Simulation summary

Within r²SCAN, a manganese substitutional on bismuth (site 1 of 3) in a sheet of Bi3SbTe6 (sublattice concentration 1/6) (remark: doubtful: it includes the strain energy of another functional's geometry) is found to have a substitution energy of 0.01 eV.
Within r2SCAN+rVV10, a carbon substitutional on nitrogen (site 3 of 4) in Ta5NbN6 (No. 25) (sublattice concentration 1/12) (remark: doubtful: it includes the strain energy of another functional's geometry) is found to have a substitution energy of 1.97 eV.
Within GGA-PBEsol, In2Al2S3Se (No. 6) is found to have a B0 of 32 GPa.
Within PET-MAD-S 1.6 (machine-learned potential), Ta2VC3 (No. 71) is found to have an enthalpy of formation of -0.68 eV atom⁻¹.
An arsenic substitutional on phosphorus (next to 3 Ga and 6 Ta) in TaGaP (No. 189) (11.1% As doping) was studied in LDA, where its near-Fermi-level density of states (DOS, window half-width ≈ 0.4 eV) equals 0.482 states/eV per atom.
tetragonal GeO2 (1 0 0) (thickness t = 9.0 Å) was studied in GGA-PBE, where its average distance from each atom to its closest neighbor equals 1.877 Å, its separation of the film's two opposite outermost atomic planes equals 8.712 Å and its closest atom–atom distance equals 1.845 Å.
Within GGA-PBE, a copper substitutional on cobalt in D019 MoCo3 (sublattice concentration 1/18) is found to have a lattice parameter along the a axis of 5.113 Å, a lattice parameter c of 4.095 Å, an average nearest-neighbor distance at the 12-coordinate dopant site of 2.557 Å and a volumetric strain based on volume per atom of 0.516 %.
The (010) surface of Na2MnCl4 (Pbam) (5.9 Å film) was studied in GGA-PBEsol, where its magnetic moment equals 0.71 Bohr magnetons per atom.